* solid Nd(iPr-guan)3, molecular solid crystallizing in C2/c, primitive cell containing 4 formula units: rev-vdW-DF2 (remark: this method missed its lab check on differences between like compounds; this functional's sublimation energies depend on the pseudopotentials) static sublimation energy without vibrational contributions 152.6 kJ mol⁻¹, Δ_subH at 298 K (approximated by static Δ_subE − 2RT) 147.6 kJ mol⁻¹, rigid-molecule static sublimation energy (in-crystal molecular geometry) 165.9 kJ mol⁻¹, energy change on relaxing an isolated molecule from its crystal geometry -13.3 kJ mol⁻¹
* sublimation 1/2 La2(C2H12B2N)6(s) → LaB6C6H36N3(g) (C2H12B2N has SMILES [BH3-][N+]([BH3-])(C)C), molecular crystal, space group Pna21, 4 formula units per primitive cell, hypothetical packing copied from the Y analogue: rev-vdW-DF2 (remark: this method missed its lab check on differences between like compounds; this functional's sublimation energies depend on the pseudopotentials) static sublimation energy without vibrational contributions 131.0 kJ mol⁻¹, Δ_subH at 298 K (approximated by static Δ_subE − 2RT) 126.0 kJ mol⁻¹
* sublimation Zn(C4H7)2(s) → Zn(C4H7)2(g) (C4H7 has SMILES [CH-]=C(C)C), chain structure, space group P21, 16 formula units per primitive cell: r²SCAN-D4//rev-vdW-DF2 (remark: the same calculation in rev-vdW-DF2 missed its lab check on differences between like compounds) static sublimation energy without vibrational contributions 104.2 kJ mol⁻¹, Δ_subH at 298 K (approximated by static Δ_subE − 2RT) 99.2 kJ mol⁻¹, dispersion component (D4) of the static energy of sublimation 47.2 kJ mol⁻¹
* solid In(C8H18PS2)3 (C8H18PS2 has SMILES CC(C)CP(=S)([S-])CC(C)C), molecular solid crystallizing in R-3, primitive cell containing 2 formula units: r²SCAN+rVV10//rev-vdW-DF2 (remark: the same calculation in rev-vdW-DF2 missed its lab check on differences between like compounds) static sublimation energy without vibrational contributions 205.7 kJ mol⁻¹, subl. enthalpy (298 K) 202.9 kJ mol⁻¹
* solid Al2Co(acac)4(OiPr)4, molecular solid crystallizing in C2/c, primitive cell containing 2 formula units: r²SCAN-D4//rev-vdW-DF2 (remark: the same calculation in rev-vdW-DF2 missed its lab check on differences between like compounds) static sublimation energy without vibrational contributions 170.6 kJ mol⁻¹, Δ_subH at 298 K (approximated by static Δ_subE − 2RT) 165.7 kJ mol⁻¹, dispersion component (D4) of the static energy of sublimation 126.4 kJ mol⁻¹
* sublimation Hf2(acac)2(OiPr)6(s) → Hf2(acac)2(OiPr)6(g), molecular crystal, SG P-1, 1 f.u./primitive cell, hypothetical structure modeled on the Zr analog: rev-vdW-DF2 (remark: this method missed its lab check on differences between like compounds; this functional's sublimation energies depend on the pseudopotentials) static sublimation energy without vibrational contributions 167.3 kJ mol⁻¹, subl. enthalpy (298 K) 165.1 kJ mol⁻¹, rigid-molecule static sublimation energy (in-crystal molecular geometry) 174.0 kJ mol⁻¹, energy change on relaxing an isolated molecule from its crystal geometry -6.7 kJ mol⁻¹
* solid V(C9H18N)4 (C9H18N has SMILES CC(C)(C)C(=[N-])C(C)(C)C), molecular crystal, space group Pnna, 4 formula units per primitive cell: r²SCAN+rVV10//rev-vdW-DF2 (remark: the same calculation in rev-vdW-DF2 missed its lab check on differences between like compounds) static sublimation energy without vibrational contributions 177.5 kJ mol⁻¹, Δ_subH at 298 K (approximated by static Δ_subE − 2RT) 172.5 kJ mol⁻¹
* solid Rh(C12H21Si)(C5H11Si)2 (C12H21Si has SMILES Cc1c(C)c([Si](C)(C)C)[c-](C)c1C, C5H11Si has SMILES [CH-]=C[Si](C)(C)C), molecular crystal, P212121, Z = 4 (primitive cell): r²SCAN-D4//rev-vdW-DF2 (remark: the same calculation in rev-vdW-DF2 missed its lab check on differences between like compounds) static sublimation energy without vibrational contributions 118.6 kJ mol⁻¹, Δ_subH at 298 K (approximated by static Δ_subE − 2RT) 113.7 kJ mol⁻¹, dispersion component (D4) of the static energy of sublimation 94.2 kJ mol⁻¹
* solid Zr(C15H28N3)2(NMe2)2 (C15H28N3 has SMILES CN(C)C(=NC1CCCCC1)[N-]C1CCCCC1), molecular solid crystallizing in P21/c, primitive cell containing 4 formula units: r²SCAN+rVV10//rev-vdW-DF2 (remark: the same calculation in rev-vdW-DF2 missed its lab check on differences between like compounds) static sublimation energy without vibrational contributions 199.4 kJ mol⁻¹, Δ_subH at 298 K (approximated by static Δ_subE − 2RT) 194.4 kJ mol⁻¹
* solid Zr(CH2tBu)(C5H5)2(Me) (CH2tBu has SMILES CC(C)(C)[CH2-]), molecular lattice, primitive orthorhombic, sp. gr. Pbca, Z = 8: PBE0-D4//rev-vdW-DF2 (remark: the same calculation in rev-vdW-DF2 missed its lab check on differences between like compounds) static sublimation energy without vibrational contributions 95.6 kJ mol⁻¹, Δ_subH at 298 K (approximated by static Δ_subE − 2RT) 90.7 kJ mol⁻¹, dispersion component (D4) of the static energy of sublimation 103.7 kJ mol⁻¹
* solid In(C9H15O2)3 (C9H15O2 has SMILES CCCCC(C(C)=O)=C(C)[O-]), hypothetical molecular crystal built by substitution into the Co analogue's structure, P-1, 2 f.u. per primitive cell: r²SCAN+rVV10//rev-vdW-DF2 (remark: the same calculation in rev-vdW-DF2 missed its lab check on differences between like compounds) static sublimation energy without vibrational contributions 200.2 kJ mol⁻¹, Δ_subH at 298 K (approximated by static Δ_subE − 2RT) 195.3 kJ mol⁻¹
* the sublimation 2 HgI2(s) → Hg2I4(g), layered structure, space group I41/amd, 8 formula units per primitive cell: r²SCAN-D4//rev-vdW-DF2 (remark: the same calculation in rev-vdW-DF2 missed its lab check on differences between like compounds) static sublimation energy without vibrational contributions 124.9 kJ mol⁻¹, subl. enthalpy (298 K) 119.9 kJ mol⁻¹
* the sublimation Ga2(C5H12N3)2(NMe2)4(s) → Ga2(C5H12N3)2(NMe2)4(g) (C5H12N3 has SMILES CN(C)C(=[N-])N(C)C), molecular crystal, space group P-1, 2 formula units per primitive cell, hypothetical packing copied from the Al analogue, an ordered model of a disordered crystal: r²SCAN+rVV10//rev-vdW-DF2 (remark: the same calculation in rev-vdW-DF2 missed its lab check on differences between like compounds) static sublimation energy without vibrational contributions 163.5 kJ mol⁻¹, Δ_subH at 298 K (approximated by static Δ_subE − 2RT) 158.5 kJ mol⁻¹
* solid Sn(C10H20NO3)(OtBu) (C10H20NO3 has SMILES CC(C)([O-])CN(CC[O-])CC(C)(C)[O-]), molecular crystal, space group P21/c, 8 formula units per primitive cell: r²SCAN+rVV10//rev-vdW-DF2 (remark: the same calculation in rev-vdW-DF2 missed its lab check on differences between like compounds) static sublimation energy without vibrational contributions 134.4 kJ mol⁻¹, Δ_subH at 298 K (approximated by static Δ_subE − 2RT) 129.5 kJ mol⁻¹
* solid Yb(C11H24N3)(C5H5)2 (C11H24N3 has SMILES CC(C)[N-]C(=NC(C)(C)C)NC(C)C), molecular lattice, primitive orthorhombic, sp. gr. Pbca, Z = 8: rev-vdW-DF2 (remark: this method missed its lab check on differences between like compounds; this functional's sublimation energies depend on the pseudopotentials) static sublimation energy without vibrational contributions 139.2 kJ mol⁻¹, Δ_subH at 298 K (approximated by static Δ_subE − 2RT) 134.2 kJ mol⁻¹, rigid-molecule static sublimation energy (in-crystal molecular geometry) 143.8 kJ mol⁻¹, energy change on relaxing an isolated molecule from its crystal geometry -4.7 kJ mol⁻¹
* solid Os(C11H18)(cod) (C11H18 has SMILES C=C(CC(C)=C([CH2-])C)[C-](C)C), molecular crystal, space group P21/c, 4 formula units per primitive cell, hypothetical packing copied from the Ru analogue: PBE0-D4//rev-vdW-DF2 (remark: the same calculation in rev-vdW-DF2 missed its lab check on differences between like compounds) static sublimation energy without vibrational contributions 104.5 kJ mol⁻¹, Δ_subH at 298 K (approximated by static Δ_subE − 2RT) 99.5 kJ mol⁻¹, dispersion component (D4) of the static energy of sublimation 121.6 kJ mol⁻¹